The (010) surface of GeSiO4 [P21/c] (6.6 Å film) was studied in r2SCAN+D3(BJ)-ATM, where its VBM depth below vacuum equals 8.91 eV. Within PBEsol, a P atom occupying a Se lattice site (site 1 of 3) in hexagonal La₃CuGeSe₇ [P6₃, No. 173] (1 in 14) is found to have an energy of substitution of 1.98 eV. Cu substituting for Rh in Rh [Fm-3m] (1 in 27) was studied in MACE-MPA-0 (machine-learned potential), where its energy of substitution equals 0.30 eV. Within PBEsol, a neutral O vacancy defect (site 1 of 4) in monoclinic ordered Hf₀.₅Zr₀.₅O₂ [P2₁/m, No. 11] (24-atom cell) is found to have a maximum host-atom displacement of 0.117 Å.